First-principles data

Task: estimate the AM05 result for Ir5Co (Amm2) (spins up-up-down-down) (remark: doubtful).
Answer: energy relative to the state initialized with parallel spins 5.387 meV per Co atom

Task: estimate the r2SCAN result for cubic NbRhCo4 (F-43m, No. 216) (↑↑↓↓) (remark: doubtful).
Answer: energy relative to the state initialized with parallel spins 274.8 meV per Co atom

Q: What does r2SCAN give for Ca3CoO (Pm-3m) (spins 120° spiral) (remark: doubtful)?
A: The energy relative to the state initialized with parallel spins is 50.18 meV per Co atom.

Q: What does PBEsol+U give for monoclinic CoB2O4 (cobalt metaborate) (C2/c, No. 15) (90-degree spiral spin configuration) (remark: doubtful: the run may have ended in a false, metastable or unconverged electronic or spin state)?
A: The energy relative to the state initialized with parallel spins is 125.2 meV per Co atom.

Task: estimate the r2SCAN+SOC result for Rh4CoSi2 (R-3m) (spins up-up-down) (remark: doubtful).
Answer: energy relative to the state initialized with parallel spins -198.1 meV per Co atom

Task: estimate the LDA result for CoPd2 (Immm) (spins 90° spiral) (remark: doubtful).
Answer: energy relative to the state initialized with parallel spins 58.78 meV per Co atom

Task: estimate the PBEsol result for hexagonal YCo3Ni2 (P6/mmm, No. 191) (120° magnetic order) (remark: doubtful).
Answer: energy relative to the state initialized with parallel spins 87.61 meV per Co atom

Task: estimate the HSE06 result for cubic ZrCo4Cu (F-43m, No. 216) (tetrahedral spin order) (remark: doubtful).
Answer: energy relative to the state initialized with parallel spins 346.0 meV per Co atom